compound, symmetry, case, functional, result
Hf3MoN6ScTi, C2, (2 0 -1) surface, r2SCAN, surface energy γ 2.08 J/m²
K2CuNiO4, Pmn21, -, "r2SCAN+U, for its lowest face", specific surface energy 0.23 J/m²; E_vac − E_VBM for this surface 3.82 eV
P4Sb, P2/m, -, r2SCAN+rVV10, formation enthalpy 0.06 eV/atom
AgTi12B6O6N6, P-62m, -, r2SCAN, volume 10.4 Å³ per atom